Q: What does r2SCAN give for a (11-20)-oriented IrAl3 surface in P63/mmc?
A: The surface energy γ is 1.37 J/m².